Simulation summary

Formula, Symmetry, System, Theory, Remark, Result
amorphous gallium-zinc oxide (1:1 Ga:Zn), -, "Ga atom (neighbours O at 1.83, 1.85 and 1.91 Å; H at 1.56 Å; nearest metal Zn at 2.85 Å; 1.56 Å from the defect) at interstitial H (charge -1; as H on metal; nearest metals Ga at 1.6 Å, Zn at 2.4 Å, Ga at 3.0 Å, Ga at 3.2 Å and Zn at 3.3 Å)", r2SCAN, such values missed their lab check; a learned potential made the glass; usually not the lowest form at this charge, ⁷¹Ga quadrupolar coupling constant C_Q -21.0 MHz; quadrupolar asymmetry parameter ηQ 0.87
"ZrO₂ in the tetragonal P42/nmc structure with Ga replacing 6.25% of the cations, charge-balanced by vacancies on 1.56% of the O sites", -, "lattice-matched to the polar phase's (111) plane under -2% biaxial strain, own minimum-energy orientation, cation disorder from a single Zr₃₀Ga₂O₆₃ SQS", r2SCAN+rVV10, not checked against measurements, mean electronic dielectric constant 4.99
gaseous FeF2⁺, -, "sextet, cation of: iron difluoride", ωB97X-D3(BJ), -, net Hirshfeld charge on the Fe atom 1.25 e; Hirshfeld charge on each F atom -0.12 e; Fe Hirshfeld spin population 4.30; spin population (Hirshfeld) of each fluorine atom 0.35
gaseous TaO2, -, name: tantalum dioxide, ωB97M-V//ωB97X-D3(BJ), -, "Ta 6s weight in the excess-electron MO of the relaxed anion 66 %; Ta 5d weight in the excess-electron MO of the relaxed anion 22 %; proportion of the additional electron's orbital in the relaxed negative ion not described by the free atoms' occupied shells 10 %; r_rms (added-electron orbital, anion at its optimized geometry) 1.9 Å"
MgO, -, "Zr incorporated on the Mg sublattice (ZrMg), charge +2, atom: O with 1 Zr at 2.09 Å and 5 Mg at 2.16 to 2.17 Å, 2.1 Å from the defect", HSE06 ΔSCF on r2SCAN geometries, such values missed their lab check, O 1s core-level shift (CLS) referenced to the ideal bulk crystal 1.53 eV
formation of VCl₃ and CO₂ from VOCl₃ and CO by gas-phase O-atom transfer, -, -, ωB97X-D3(BJ), -, entropy change of the reaction at 298 K and 1 bar 15.5 J/(mol K); ΔZPE of reaction 5.1 kJ mol⁻¹
amorphous In-Ga oxide (In:Ga = 3:1), -, "O atom (of a hydroxyl; neighbours In at 2.08 Å (which has 5 O), In at 2.19 Å (6 O); H at 0.970 Å; 0.97 Å from the defect) at interstitial H (charge +1; as a hydroxyl; nearest metals In at 2.6 Å, In at 2.6 Å, Ga at 2.8 Å, In at 2.8 Å and In at 3.2 Å)", r2SCAN ΔSCF, "a learned potential made the glass; includes a lasting rearrangement of the glass; without the cell's charged background, about 0.2 eV higher per unit of positive charge", ΔBE(O 1s) relative to the O mean in the defect-free film 1.62 eV
antipolar orthorhombic (Pbca) ZrO2 with La on 12.5% of the cation sites and Nb on 12.5% of the cation sites, -, "stress-free, one quasi-random Zr24La4Nb4O64 cell", HSE06 on r2SCAN+rVV10 geometries, not checked against measurements; the polar phase is strongly distorted, highest occupied state relative to that of the ferroelectric Pca2_1 phase (anion alignment) 0.16 eV; ΔEC relative to the polar Pca21 phase (aligned at the anions) -0.38 eV
hexagonal Zr₄Al₃, P6/mmm, Al-rich by 0.2 at.%, r2SCAN + dilute-defect thermodynamics, this method missed its lab check on diffusion in compounds, "in-plane (⟂ c) effective diffusion activation energy at 300 °C, Al vacancy mechanism, including formation and migration terms 4.21 eV"
third intermediate in the aqueous cleavage of the Si-N bond of Si(OSiH3)3-NHSiH3 (a cluster model of silicon oxynitride) by F⁻, -, "3 further explicit waters, etchant at 1 mol/L, associative path; at this point: adduct", ωB97M-V/SMD//B3LYP-D4, -, Wiberg bond index of the Si–N bond to the leaving group 0.39; charge of the central Si in Knizia's intrinsic atomic orbital scheme 1.82 e; net atomic charge of the leaving N from IAO population analysis -0.92 e; Wiberg bond index of the newly formed Si–F bond 0.48
atomic hydrogen adsorbed as a layer on Co/Si-terminated CoSi₂(110), -, 1.21 nm² surface supercell, rev-vdW-DF2, -, work function of the adsorbate-covered surface at 0.8 per nm² 5.06 eV; average Bader charge per adsorbate at a coverage of 0.8 nm⁻² -0.48 e; work function of the adsorbate-covered surface at 4.9 per nm² 4.97 eV; average Bader charge per adsorbate at a coverage of 4.9 nm⁻² -0.46 e; work function of the adsorbate-covered surface at 7.4 per nm² 4.97 eV; average Bader charge per adsorbate at a coverage of 7.4 nm⁻² -0.47 e
amorphous SiO₂ with 4.1 OH/nm², -, "reaction O-H* + RuCp2 → O-Ru(C5H5)* + CpH (RuCp2 = bis(cyclopentadienyl)ruthenium) at a full inhibitor layer of (dimethylamino)trimethylsilane (bound by SiMe3(NMe2) + H* → SiC3H9* + C2H7N; 2.8 per nm²), 1.45 nm² supercell, gas pressure 10 Pa", transition-state theory on r2SCAN+rVV10, not checked against measurements; one patch of a glass that a learned potential made; the slab has a lower form; with estimated vibrations, "log₁₀ of the net reaction rate per surface site (s⁻¹) at 150 °C, side reactions ignored -40.8; log₁₀ of the net reaction rate per surface site (s⁻¹) at 250 °C, side reactions ignored -33.1; log₁₀ of the net reaction rate per surface site (s⁻¹) at 350 °C, side reactions ignored -27.9"
cubic C, Fd3̄m, B substitutional (BC), r2SCAN, -, "unpaired-electron count n_unp at a net charge of 0 1; unpaired-electron count n_unp at a net charge of -1 0.0; B site-projected magnetic moment inside the PAW augmentation sphere, defect charge 0 0.03 μ_B"
clean (101̄0)-oriented AlN surface, -, "surface Al atom (bonded to 3 N, and to N of the adsorbate; level with the adsorbate-free surface's top heavy atom) beside intact adsorbed HNMe2, adsorption density 1.08 nm⁻²", r2SCAN ΔSCF on r2SCAN+rVV10 geometries, "its lab check passed, but had no case like this", Al 2p3/2 CLS relative to the substrate component 0.24 eV; ΔBE_initial(Al 2p3/2) vs. substrate peak 0.07 eV; screening component of the substrate-referenced aluminum 2p3/2 binding-energy shift 0.17 eV
reaction Ru(C2H5)Cp(CO)2* → Ru(C2H4)Cp(CO)2* + H* on Ru(0001) precovered with 1.9 (Cp) per nm², -, 1.59 nm² surface supercell, harmonic transition-state theory on r2SCAN+rVV10//rev-vdW-DF2, "the same calculation in rev-vdW-DF2 missed its lab check on clean surfaces' barriers; may be too fast, as any rise to the separated fragments isn't counted", "log10 of the forward rate constant in s⁻¹ at 200 °C 4.7; log10 of the forward rate constant in s⁻¹ at 300 °C 6.1; log10 of the forward rate constant in s⁻¹ at 400 °C 7.2; log10 of the probability of reaction per impinging gas molecule at 300 °C, provided the layer does not block it 0.0"
dissociative ionization of gaseous SbO by electron impact to form Sb⁺ + O + 2 e⁻, -, -, CCSD(T)//ωB97X-D3(BJ), not checked against measurements; an atom's spin-orbit lowering may be too small, thermodynamic threshold (T = 0 K) 12.86 eV